First-principles data

| compound | symmetry | case | theory | Sb isomer shift relative to InSb [mm/s] | Sb quadrupole coupling constant [mm/s] | zz component of the Sb electric-field-gradient tensor in its principal axis system [×10²¹ V/m²] | (Vxx − Vyy)/Vzz at the Sb site |
|---|---|---|---|---|---|---|---|
| Cu3Sb(PO4)4 | Pm | 121Sb Mössbauer spectrum | r2SCAN | 8.14 | -5.38 | 12.3 | 0.25 |
| RbNa2SbF6 | No. 146 | antimony-121 Mössbauer spectra | r2SCAN | -7.51 | 10.52 | -24.0 | 0.00 |
| LaTiSbO6 | P-31c | 121Sb Mössbauer spectrum | r2SCAN | 8.15 | -0.73 | 1.67 | 0.00 |
| arsenopyrite-type RuSbS | - | antimony-121 Mössbauer spectra | r2SCAN | -0.36 | -16.87 | 38.5 | 0.16 |
| Y2Pd9Sb | P4/mmm | 121Sb Mössbauer spectrum | r2SCAN | 0.43 | -0.30 | 0.69 | 0.00 |
| CsZnSbTe3 | No. 63 | antimony-121 Mössbauer spectra | r²SCAN+rVV10 | -6.56 | -1.12 | 2.56 | 0.16 |
| Hf4GaC2Sb | No. 187 | antimony-121 Mössbauer spectra | r2SCAN | 0.32 | 8.51 | -19.4 | 0.00 |
| MgPd3Sb | No. 10 | antimony-121 Mössbauer spectra | r2SCAN | 0.89 | -6.06 | 13.8 | 0.75 |